- Pt3GaO8 (R-3m): r2SCAN+rVV10 avg. on-site spring constant k of Pt 671 N/m, avg. on-site spring constant k of Ga 189 N/m, avg. on-site spring constant k of O 246 N/m